Task: estimate the HSE06 result for rhombohedral As4 Cu6 Hg3 S12 [R3, no. 146].
Answer: formation energy -0.3 eV per atom

Q: What does r2SCAN give for trigonal La1 Mn1 O6 Sb1 [P312, no. 149]?
A: The largest atomic moment is 2.52 μB, the magnetisation is 0.00 T and the lead of parallel spins over the best other order is -3 meV per magnetic atom.

Task: estimate the r2SCAN result for tetragonal Al1 Cu1 Ge1 Te4 [I-4, no. 82].
Answer: bulk modulus 36 GPa

Task: estimate the HSE06 result for ilmenite-type ZnMnO3.
Answer: calculated least direct gap 3.51 eV, density 5.73 g/cm³ and energy above competing phases 18 meV/atom

Task: estimate the AFQMC on cohesion (against r2SCAN) result for monoclinic N2 Si1 Sr1 [P21/c, no. 14].
Answer: correction by AFQMC to the cohesive energy 0.00 eV per atom

Q: What does r2SCAN+rVV10 give for cubic Be3 Te4 Zn1 [P-43m, no. 215]?
A: The bulk modulus is 59 GPa.

Q: What does r2SCAN give for tetragonal La3 N6 V2 [I4/mmm, no. 139]?
A: The net magnetic moment is 0.0 μB per atom.

Task: estimate the r2SCAN result for monoclinic As4 Co1 Ni1 [P2/m, no. 10].
Answer: density 7.29 g/cm³, energy above competing phases 14 meV/atom, cohesive energy 3.75 eV/atom and states at Fermi level 0.20 per eV per atom

Task: estimate the r2SCAN result for tetragonal strontium diazenide [I4/mmm, no. 139].
Answer: density 4.15 g/cm³, energy above competing phases -182 meV/atom, cohesive energy 4.44 eV/atom and states at Fermi level 0.03 per eV per atom

Q: What does r2SCAN give for the (0001) surface of Cr5Ga [P-3m1]?
A: The surface energy is 2.4 J/m².

Task: estimate the G0W0 from r2SCAN result for orthorhombic Al2 Ba3 N4 [Pnna, no. 52].
Answer: calculated excess of the least direct gap over the band gap by G0W0, before the exciton 0.09 eV

Task: estimate the r2SCAN result for a cubic N4 Ta2 Zn1(111) slab [Fd-3m, no. 227].
Answer: surface energy 1.7 J/m²

Task: estimate the r2SCAN result for FeNiSi [Pnma].
Answer: density 6.93 g/cm³, energy above competing phases 32 meV/atom, cohesive energy 5.02 eV/atom and states at Fermi level 0.33 per eV per atom

Task: estimate the r2SCAN result for Dy2V2O7 [Fd-3m].
Answer: bulk modulus 216 GPa

Q: What does HSE06 give for SrSbF5 [Pbcm]?
A: The calculated least direct gap is 6.33 eV.

Task: estimate the r2SCAN result for orthorhombic P2 Sc3 [Pnma, no. 62].
Answer: formation energy -1.4 eV per atom